Calculated properties

| Crystal | Symmetry | System | Functional | Energy of cleavage [J m-2] |
|---|---|---|---|---|
| InGaSe<sub>2</sub> | #25 | two-dimensional crystal, 1 layer | vdW-DF2 | 0.22 |
| NiO2 | R-3m | sheet, 3 layers | MACE-MPA-0+D3(BJ) (machine-learned potential) | 0.35 |
| SiP | #160 | two-dimensional crystal, 4 layers | HSE06+D3 | 0.23 |
| In2Te5 | C2/m | sheet, 2 layers | rVV10 | 0.41 |